DFT results

compound & space group & system & functional & calculated energy band gap [eV] \\
\hline
brownmillerite Sr2In2O5 & Ima2 & -1% uniaxial strain along [001] & HISS & 3.00 \\